First-principles data

We ran MACE-MPA-0 (machine-learned potential) on Al<sub>3</sub>GaAs<sub>4</sub> [P-43m] and found that its maximum zone-centre phonon frequency ω<sub>max</sub> of the modelled cell is 330.8 1/cm and its formation energy referenced to the F-43m phases of GaAs and AlAs is -1.955 meV atom⁻¹.
When In4SbAs3 [P-43m] is calculated with r²SCAN (remark: doubtful), the maximum zone-centre phonon frequency ω<sub>max</sub> of the modelled cell is 201.9 1/cm.
When Zr<sub>2</sub>TiSnO<sub>8</sub> [I-4m2] is calculated with GGA-PBE, the maximum zone-centre phonon frequency ω<sub>max</sub> of the modelled cell is 846.1 1/cm.
We ran r²SCAN on cubic perovskite barium titanate and found that its maximum zone-centre phonon frequency ω<sub>max</sub> of the modelled cell is 748.8 1/cm.
We ran GGA-PBEsol on Be<sub>2</sub>SeS [P-4m2] and found that its maximum zone-centre phonon frequency ω<sub>max</sub> of the modelled cell is 643.0 1/cm and its formation energy referenced to the F-43m phases of BeSe and BeS is 14.93 meV atom⁻¹.
We ran GFN1-xTB (tight binding) on diamond-cubic Ge [Fd-3m] and found that its maximum zone-centre phonon frequency ω<sub>max</sub> of the modelled cell is 208.4 1/cm.
When GaAlAsP [Pm] is calculated with GGA-PBEsol, the maximum zone-centre phonon frequency ω<sub>max</sub> of the modelled cell is 414.8 1/cm and the formation energy referenced to the Pmn21 phases of GaAlAs<sub>2</sub> and GaAlP<sub>2</sub> is 7.578 meV atom⁻¹.
When Pb<sub>2</sub>ZrSnO<sub>6</sub> [Fm-3m] is calculated with SevenNet-l3i5 (machine-learned potential), the maximum zone-centre phonon frequency ω<sub>max</sub> of the modelled cell is 773.5 1/cm.
We ran r²SCAN on rock-salt ytterbium monosulfide [Fm-3m] and found that its maximum zone-centre phonon frequency ω<sub>max</sub> of the modelled cell is 274.9 1/cm.
When HfZrW<sub>2</sub>N<sub>4</sub>O<sub>4</sub> [Cm] is calculated with MACE-MPA-0+D3(BJ) (machine-learned potential), the maximum zone-centre phonon frequency ω<sub>max</sub> of the modelled cell is 852.0 1/cm and the formation energy referenced to the C2/m phases of ZrWN<sub>2</sub>O<sub>2</sub> and HfWN<sub>2</sub>O<sub>2</sub> is 1.414 meV atom⁻¹.
We ran GGA-PBE on SiGe<sub>7</sub> [P-43m] (remark: doubtful) and found that its maximum zone-centre phonon frequency ω<sub>max</sub> of the modelled cell is 343.1 1/cm.
We ran GGA-PBEsol on aluminum arsenide (AlAs) and found that its maximum zone-centre phonon frequency ω<sub>max</sub> of the modelled cell is 383.2 1/cm.
We ran LDA on YAl<sub>3</sub>N<sub>4</sub> [Pmmm] and found that its maximum zone-centre phonon frequency ω<sub>max</sub> of the modelled cell is 776.5 1/cm.
When Ge<sub>2</sub>Bi<sub>2</sub>Te<sub>5</sub> [Cm] is calculated with PET-OMat-S (machine-learned potential), the maximum zone-centre phonon frequency ω<sub>max</sub> of the modelled cell is 166.7 1/cm.
When InAl3As4 [P-43m] is calculated with r²SCAN, the maximum zone-centre phonon frequency ω<sub>max</sub> of the modelled cell is 369.0 1/cm.
When Ca<sub>4</sub>In<sub>4</sub>SbAs<sub>3</sub> [R3m] is calculated with GGA-PBEsol, the maximum zone-centre phonon frequency ω<sub>max</sub> of the modelled cell is 209.9 1/cm and the formation energy referenced to the R3m phases of CaInSb and CaInAs is 7.953 meV atom⁻¹.
We ran GGA-PBE on HfZrTi<sub>2</sub>O<sub>8</sub> [P-4m2] and found that its maximum zone-centre phonon frequency ω<sub>max</sub> of the modelled cell is 676.3 1/cm.
We ran PBEsol+D3(BJ) on gallium antimonide (GaSb) and found that its maximum zone-centre phonon frequency ω<sub>max</sub> of the modelled cell is 234.3 1/cm.
We ran LDA on AlGe<sub>2</sub>TaO<sub>8</sub> [I-4m2] and found that its maximum zone-centre phonon frequency ω<sub>max</sub> of the modelled cell is 1018 1/cm.
We ran r²SCAN on Zr2As3PS12 [Pm] and found that its maximum zone-centre phonon frequency ω<sub>max</sub> of the modelled cell is 627.1 1/cm and its formation energy referenced to the P42/m phases of ZrP<sub>2</sub>S<sub>6</sub> and ZrAs<sub>2</sub>S<sub>6</sub> is 0.719 meV atom⁻¹.
When BaPbSr<sub>2</sub>Hf<sub>4</sub>O<sub>12</sub> [I4/mmm] is calculated with MACE-MPA-0 (machine-learned potential), the maximum zone-centre phonon frequency ω<sub>max</sub> of the modelled cell is 798.4 1/cm.
When AsI3 [R-3] is calculated with PBE+D3(BJ), the maximum zone-centre phonon frequency ω<sub>max</sub> of the modelled cell is 198.5 1/cm.
We ran r²SCAN on SnGeO<sub>4</sub> [Cmmm] and found that its maximum zone-centre phonon frequency ω<sub>max</sub> of the modelled cell is 808.2 1/cm.
We ran MACE-MPA-0 (machine-learned potential) on Al<sub>3</sub>InPAs<sub>3</sub> [Pm] and found that its maximum zone-centre phonon frequency ω<sub>max</sub> of the modelled cell is 371.9 1/cm and its formation energy referenced to the Pm phases of In<sub>4</sub>PAs<sub>3</sub> and Al<sub>4</sub>PAs<sub>3</sub> is 23.35 meV atom⁻¹.